First-principles data

hybrid DFT (HSE06) run on anatase TiO2, manganese replacing titanium, charge 0, spin 3/2, about D2d symmetry, nucleus: O with 1 Mn at 1.89 Å and 2 Ti at 1.94 to 1.95 Å, 1.89 Å from the atom with the most spin, mean of 2 alike finished: ¹⁷O Fermi contact term = 0.11 MHz, uniaxial hyperfine constant b of the oxygen-17 nucleus (A∥ = a + 2b) = 3.52 MHz, ¹⁷O quadrupolar coupling constant CQ = 3.13 MHz, asymmetry parameter η = 0.84, Voronoi spin population of the atom = 0.000 electrons, p-projected spin magnetization within the atom's PAW sphere = -0.008 electrons
hybrid DFT (HSE06) run on zircon (ZrSiO4), aluminum replacing silicon neighboring fluorine replacing oxygen, charge -1, spin 1/2, about Cs symmetry, nucleus: O with 1 Si at 1.62 Å and 2 Zr at 2.15 to 2.34 Å, 2.34 Å from the atom with the most spin finished: ¹⁷O Fermi contact term = 1.48 MHz, uniaxial hyperfine constant b of the oxygen-17 nucleus (A∥ = a + 2b) = -0.63 MHz, ¹⁷O quadrupolar coupling constant CQ = -3.13 MHz, asymmetry parameter η = 0.70, Voronoi spin population of the atom = 0.009 electrons, p-projected spin magnetization within the atom's PAW sphere = -0.001 electrons
PBEsol on HSE06 geometries run on HfZrO4 [Pc], Ta on Hf's site, polar orthorhombic phase, Hf and Zr in alternate (001) planes, charge -2, spin 1/2, about C1 symmetry, nucleus: O with 1 Ta at 2.14 Å, 2 Zr at 2.19 to 2.23 Å and 1 Hf at 2.24 Å, 2.14 Å from the atom with the most spin (remark: this charge is never the stable one) finished: ¹⁷O Fermi contact term = 1.42 MHz, uniaxial hyperfine constant b of the oxygen-17 nucleus (A∥ = a + 2b) = -2.69 MHz, ¹⁷O quadrupolar coupling constant CQ = 1.64 MHz, Voronoi spin population of the atom = 0.027 electrons
r2SCAN on HSE06 geometries run on rutile GeO2 [P4_2/mnm], arsenic replacing germanium neighboring nitrogen replacing oxygen, charge +1, spin 1/2, about Cs symmetry, nucleus: O with 3 Ge at 1.87 to 1.91 Å, 2.69 Å from the atom with the most spin, mean of 2 alike (remark: in a test radical the isotropic part was over 25% off the all-electron value) finished: ¹⁷O Fermi contact term = -5.79 MHz, uniaxial hyperfine constant b of the oxygen-17 nucleus (A∥ = a + 2b) = -4.02 MHz
DD-PBE0 on HSE06 geometries run on alpha-Al2O3 [R-3c], La on Al's site next to a vacancy of O, charge -1, spin 1/2, about C1 symmetry, nucleus: O with 4 Al at 1.85 to 1.97 Å, 3.62 Å from the atom with the most spin finished: ¹⁷O Fermi contact term = -47.4 MHz, uniaxial hyperfine constant b of the oxygen-17 nucleus (A∥ = a + 2b) = -3.82 MHz, ¹⁷O quadrupolar coupling constant CQ = 1.99 MHz, Voronoi spin population of the atom = 0.036 electrons
PBEsol on HSE06 geometries run on baddeleyite-type HfO2, indium replacing hafnium neighboring a hydrogen interstitial defect, charge +1, spin 1/2, about C1 symmetry, nucleus: O with 3 Hf at 2.17 to 2.27 Å and 1 In at 2.19 Å, 2.61 Å from the atom with the most spin finished: ¹⁷O Fermi contact term = -0.78 MHz, uniaxial hyperfine constant b of the oxygen-17 nucleus (A∥ = a + 2b) = -4.67 MHz, ¹⁷O quadrupolar coupling constant CQ = -1.37 MHz, Voronoi spin population of the atom = 0.028 electrons
PBEsol on HSE06 geometries run on MgO [Fm-3m], aluminum replacing magnesium neighboring titanium replacing magnesium, charge +1, spin 1, about C2v symmetry, nucleus: O with 5 Mg at 2.05 to 2.11 Å and 1 Ti at 2.17 Å, 2.17 Å from the atom with the most spin, mean of 2 alike finished: ¹⁷O Fermi contact term = -0.07 MHz, uniaxial hyperfine constant b of the oxygen-17 nucleus (A∥ = a + 2b) = -1.65 MHz, ¹⁷O quadrupolar coupling constant CQ = 0.39 MHz, Voronoi spin population of the atom = 0.051 electrons
r2SCAN on HSE06 geometries run on cubic In2O3, aluminum replacing indium neighboring nitrogen replacing oxygen, charge +2, spin 1/2, on the In site with 6 O at a mean 2.19 Å, about C1 symmetry, nucleus: O with 1 Al at 1.96 Å and 3 In at 2.17 to 2.22 Å, 2.82 Å from the atom with the most spin (remark: in a test radical the isotropic part was over 25% off the all-electron value) finished: ¹⁷O Fermi contact term = -11.2 MHz, uniaxial hyperfine constant b of the oxygen-17 nucleus (A∥ = a + 2b) = -4.38 MHz
DD-PBE0 on HSE06 geometries run on α-quartz SiO2 [P3221], Al on Si's site next to interstitial Na, charge +1, spin 1/2, about C1 symmetry, nucleus: O with 1 Si at 1.61 Å and 1 Al at 1.72 Å, 2.52 Å from the atom with the most spin (remark: HSE06, which gave the structure, may spread the hole too far) finished: ¹⁷O Fermi contact term = -22.9 MHz, uniaxial hyperfine constant b of the oxygen-17 nucleus (A∥ = a + 2b) = -30.1 MHz, ¹⁷O quadrupolar coupling constant CQ = 3.99 MHz, Voronoi spin population of the atom = 0.170 electrons
hybrid DFT (HSE06) run on HfSiO4 [I4_1/amd], fluorine replacing oxygen neighboring a silicon-on-hafnium antisite, charge 0, spin 1/2, about C1 symmetry, nucleus: O with 2 Si at 1.66 to 1.74 Å and 1 Hf at 2.35 Å, 1.74 Å from the atom with the most spin finished: ¹⁷O Fermi contact term = -78.3 MHz, uniaxial hyperfine constant b of the oxygen-17 nucleus (A∥ = a + 2b) = -8.22 MHz, ¹⁷O quadrupolar coupling constant CQ = -5.00 MHz, asymmetry parameter η = 0.63, Voronoi spin population of the atom = 0.053 electrons, local s-channel spin population (PAW-sphere projection) = 0.009 electrons
DD-PBE0 on HSE06 geometries run on rutile SnO2 [P4_2/mnm], fluorine replacing oxygen neighboring gallium replacing tin, charge +1, spin 1/2, about Cs symmetry, nucleus: O with 1 Ga at 1.97 Å and 2 Sn at 2.09 to 2.10 Å, 2.77 Å from the atom with the most spin, mean of 2 alike finished: ¹⁷O Fermi contact term = -4.11 MHz, uniaxial hyperfine constant b of the oxygen-17 nucleus (A∥ = a + 2b) = -5.48 MHz, ¹⁷O quadrupolar coupling constant CQ = 6.57 MHz, Voronoi spin population of the atom = 0.029 electrons
DD-PBE0 on HSE06 geometries run on baddeleyite (ZrO2), fluorine replacing oxygen neighboring nitrogen replacing oxygen, charge +1, spin 1/2, on the O site with 3 Zr at a mean 2.09 Å and the O site with 3 Zr at a mean 2.09 Å, about C1 symmetry, nucleus: O with 3 Zr at 2.05 to 2.19 Å, 2.8 Å from the atom with the most spin (remark: this charge is never the stable one) finished: ¹⁷O Fermi contact term = -9.35 MHz, uniaxial hyperfine constant b of the oxygen-17 nucleus (A∥ = a + 2b) = -5.35 MHz, ¹⁷O quadrupolar coupling constant CQ = -0.72 MHz, Voronoi spin population of the atom = 0.032 electrons
DD-PBE0 on HSE06 geometries run on β-Ga2O3 [C2/m], Ca on Ga's site next to F on O's site, charge +1, spin 1/2, on the O site with 3 Ga at a mean 1.91 Å and the Ga site with 6 O at a mean 2.00 Å, about C1 symmetry, nucleus: O with 2 Ga at 1.90 to 2.07 Å and 1 Ca at 2.31 Å, with the most spin finished: ¹⁷O Fermi contact term = -57.2 MHz, uniaxial hyperfine constant b of the oxygen-17 nucleus (A∥ = a + 2b) = -127 MHz, ¹⁷O quadrupolar coupling constant CQ = -14.3 MHz, Voronoi spin population of the atom = 0.861 electrons
hybrid DFT (HSE06) run on h-BN [P6_3/mmc], nitrogen-on-boron antisite neighboring oxygen replacing nitrogen, at the measured lattice, charge 0, spin 1/2, about Cs symmetry, nucleus: O with 2 B at 1.37 Å, part of the defect, 2.3 Å from the atom with the most spin finished: ¹⁷O Fermi contact term = -24.4 MHz, uniaxial hyperfine constant b of the oxygen-17 nucleus (A∥ = a + 2b) = -4.38 MHz, ¹⁷O quadrupolar coupling constant CQ = 6.01 MHz, asymmetry parameter η = 0.88, Voronoi spin population of the atom = 0.024 electrons, local s-channel spin population (PAW-sphere projection) = 0.003 electrons
hybrid DFT (HSE06) run on cubic Y2O3, germanium replacing yttrium neighboring germanium replacing yttrium, charge +1, spin 1/2, on the Y site with 6 O at a mean 2.28 Å and the Y site with 6 O at a mean 2.28 Å, about C1 symmetry, nucleus: O with 3 Y at 2.17 to 2.23 Å, 2.6 Å from the atom with the most spin (remark: this charge is never the stable one) finished: ¹⁷O Fermi contact term = -43.2 MHz, uniaxial hyperfine constant b of the oxygen-17 nucleus (A∥ = a + 2b) = -10.4 MHz, ¹⁷O quadrupolar coupling constant CQ = -1.97 MHz, asymmetry parameter η = 0.12, Voronoi spin population of the atom = 0.079 electrons, local s-channel spin population (PAW-sphere projection) = 0.005 electrons
DD-PBE0 on HSE06 geometries run on hexagonal La2O3 [P-3m1], zirconium replacing lanthanum neighboring a native oxygen interstitial, charge +2, spin 1/2, about C1 symmetry, nucleus: O with 1 O at 1.33 Å and 4 La at 2.60 to 2.82 Å, 1.33 Å from the atom with the most spin finished: ¹⁷O Fermi contact term = -29.3 MHz, uniaxial hyperfine constant b of the oxygen-17 nucleus (A∥ = a + 2b) = -61.0 MHz, ¹⁷O quadrupolar coupling constant CQ = -15.4 MHz, Voronoi spin population of the atom = 0.336 electrons